Computed values

We ran HSE06 on C₂H₆KN₄O₄P (Fdd2, No. 43) and found that its high-frequency dielectric constant ε_∞ is 2.50, its refractive index is 1.58, its birefringence is 0.124, its optical reflectivity at photon energies below E_g is 0.051 and its clamped-ion polarisability is 14.0 Å³ per formula unit. We ran r2SCAN on the lead vanadium oxide Pb₃V₂O₈ (P2₁/c, No. 14) and found that its high-frequency dielectric constant ε_∞ is 4.99, its ionic dielectric constant ε_ion is 41.6, its refractive index is 2.23, its birefringence is 0.104, its optical reflectivity at photon energies below E_g is 0.146 and its clamped-ion polarisability is 27.5 Å³ per formula unit. When CuCdAsO₅H (Pnma, No. 62) is calculated with HSE06, the high-frequency dielectric constant ε_∞ is 3.53, the refractive index is 1.88, the birefringence is 0.020, the optical reflectivity at photon energies below E_g is 0.093 and the clamped-ion polarisability is 10.8 Å³ per formula unit. We ran HSE06 on Al2VCl8 (C2/c) and found that its high-frequency dielectric constant ε_∞ is 2.72, its refractive index is 1.65, its birefringence is 0.070, its optical reflectivity at photon energies below E_g is 0.060 and its clamped-ion polarisability is 24.0 Å³ per formula unit. We ran r2SCAN+U and HSE06 on BaSrMn2O5 (P4/mmm) and found that its high-frequency dielectric constant ε_∞ is 4.92, its ionic dielectric constant ε_ion is 12.7, its refractive index is 2.22, its birefringence is 0.174, its optical reflectivity at photon energies below E_g is 0.143 and its clamped-ion polarisability is 16.0 Å³ per formula unit. We ran r2SCAN on TeSO₄ (Cc, No. 9) and found that its high-frequency dielectric constant ε_∞ is 3.96, its ionic dielectric constant ε_ion is 12.5, its refractive index is 1.99, its birefringence is 0.265, its optical reflectivity at photon energies below E_g is 0.109 and its clamped-ion polarisability is 10.7 Å³ per formula unit. We ran HSE06 on the dysprosium iron gallium sulfide Dy₃FeGaS₇ (P6₃, No. 173) and found that its high-frequency dielectric constant ε_∞ is 6.53, its refractive index is 2.56, its birefringence is 0.046, its optical reflectivity at photon energies below E_g is 0.191 and its clamped-ion polarisability is 37.9 Å³ per formula unit. When huntite-type DyAl₃B₄O₁₂ is calculated with r2SCAN, the high-frequency dielectric constant ε_∞ is 3.08, the ionic dielectric constant ε_ion is 7.16, the refractive index is 1.76, the birefringence is 0.073, the optical reflectivity at photon energies below E_g is 0.075 and the clamped-ion polarisability is 17.6 Å³ per formula unit. When K₃NdP₂O₈ (P2₁/m, No. 11) is calculated with r2SCAN (remark: has imaginary modes), the high-frequency dielectric constant ε_∞ is 2.72, the refractive index is 1.65, the birefringence is 0.044, the optical reflectivity at photon energies below E_g is 0.060, the clamped-ion polarisability is 17.5 Å³ per formula unit and the maximum polar LO phonon wavenumber is 1124 cm⁻¹. When orthorhombic ZnSiN₂ is calculated with r2SCAN, the high-frequency dielectric constant ε_∞ is 4.80, the ionic dielectric constant ε_ion is 4.56, the refractive index is 2.19, the birefringence is 0.040, the optical reflectivity at photon energies below E_g is 0.139 and the clamped-ion polarisability is 5.48 Å³ per formula unit. When ZnSiN2 (Pna21) is measured, the refractive index is 2.205 (film, at 676.4 nm, along c, TE max guided mode, assumed to be n_z). When Sb₂O₅ (C2/c, No. 15) is calculated with HSE06, the high-frequency dielectric constant ε_∞ is 4.25, the refractive index is 2.06, the birefringence is 0.045, the optical reflectivity at photon energies below E_g is 0.120 and the clamped-ion polarisability is 10.0 Å³ per formula unit. In experiments on Sb2O5 (C2/c), the refractive index is 2 (at 589 nm). When the yttrium indium sulfide YInS₃ (P2₁/m, No. 11) is calculated with r2SCAN and r2SCAN+rVV10, the high-frequency dielectric constant ε_∞ is 5.26, the ionic dielectric constant ε_ion is 9.63, the refractive index is 2.29, the birefringence is 0.037, the optical reflectivity at photon energies below E_g is 0.154 and the clamped-ion polarisability is 19.1 Å³ per formula unit. When K2Sn2O3 (I213) is calculated with HSE06, the high-frequency dielectric constant ε_∞ is 4.39, the refractive index is 2.10, the birefringence is 0.000, the optical reflectivity at photon energies below E_g is 0.125 and the clamped-ion polarisability is 18.5 Å³ per formula unit. We ran r2SCAN and r2SCAN+rVV10 on the barium strontium titanium sulfide BaSrTiS₄ (P2₁/m, No. 11) (remark: has imaginary modes) and found that its high-frequency dielectric constant ε_∞ is 4.90, its refractive index is 2.21, its birefringence is 0.058, its optical reflectivity at photon energies below E_g is 0.143, its clamped-ion polarisability is 25.2 Å³ per formula unit and its maximum polar LO phonon wavenumber is 505 cm⁻¹. When Ti₂CaSrGe₂O₁₀ (P2₁, No. 4) is calculated with HSE06, the high-frequency dielectric constant ε_∞ is 3.92, the refractive index is 1.98, the birefringence is 0.146, the optical reflectivity at photon energies below E_g is 0.108 and the clamped-ion polarisability is 23.4 Å³ per formula unit. We ran HSE06 on Sr4MgSi2N6 (Fddd) and found that its high-frequency dielectric constant ε_∞ is 4.51, its refractive index is 2.12, its birefringence is 0.034, its optical reflectivity at photon energies below E_g is 0.129 and its clamped-ion polarisability is 25.8 Å³ per formula unit.